First-principles data

We ran rev-vdW-DF2 on an adlayer of atomic I on Al-terminated NiAl(100) (1.0 nm² cell) and found that its work function (7.0 per nm²) is 4.57 eV, its mean Bader charge per adsorbate (7.0 per nm²) is -0.67 e, its work function (8.0 per nm²) is 4.76 eV, its mean Bader charge per adsorbate (8.0 per nm²) is -0.66 e, its work function (9.0 per nm²) is 4.68 eV and its mean Bader charge per adsorbate (9.0 per nm²) is -0.60 e.

We ran RPBE//r²SCAN+rVV10 on O/Ru(10-10) with 26.2 O atoms nm⁻² adsorbed on the originally clean surface (0.92 nm² slab cell) (remark: a rebuilt layer, which a real surface needn't reach; r2SCAN+rVV10 missed its lab check on level shifts; r2SCAN+rVV10's magnetism here may be an artefact) and found that its work function is 5.38 eV and its change in work function from the unmodified surface is 0.81 eV.

When coherently strained Ir on Ag(111) (3 monolayers) is calculated with r²SCAN+rVV10, the work function is 5.33 eV, the shortest distance from the first layer to substrate Ag is 2.85 Å, the Bader charge per atom of the first layer is -0.11 e, the magnitude of the top layer's Hirshfeld spin moment per atom is 0.00 μB and the top layer's d-band centre relative to the Fermi level is -1.99 eV.

We ran r²SCAN+rVV10 on one Mg atom on free-standing graphene with a six-atom hole (one ring) (where it lands, in a periodic sheet of 66 atoms) and found that its work function (on the atom's side) is 4.33 eV.

When NH3-covered Al/Ir-terminated IrAl(110) (slab cell with a surface area of 1.02 nm²) is calculated with rev-vdW-DF2, the work function (1.0 per nm²) is 4.24 eV, the mean Bader charge per adsorbate (1.0 per nm²) is -0.04 e, the work function (2.0 per nm²) is 3.52 eV, the mean Bader charge per adsorbate (2.0 per nm²) is 0.04 e, the work function (2.9 per nm²) is 3.05 eV and the mean Bader charge per adsorbate (2.9 per nm²) is 0.04 e.

When NH2-covered Al-terminated θ-CuAl2(001) (slab cell with a surface area of 1.46 nm²) is calculated with rev-vdW-DF2 (remark: the surface itself rearranges; may be far too high, as forms that rebuild the surface were set aside), the work function (13.0 per nm²) is 2.60 eV and the mean Bader charge per adsorbate (13.0 per nm²) is -0.85 e.

When bare Mo(110) (0.84 nm² cell) is calculated with rev-vdW-DF2//r²SCAN+rVV10, the work function is 4.78 eV.

We ran PBEsol on rescaled r²SCAN geometries on a free-standing 0.42 nm diameter [111] nanowire of intermetallic PtAl (space group P213) (8 atoms per unit cell, composition Al4Pt4) (remark: this method missed its lab check on elements' work functions; partly reconstructed from the ideal cut; counted from a Fermi level inside its gap) and found that its work function is 4.19 eV.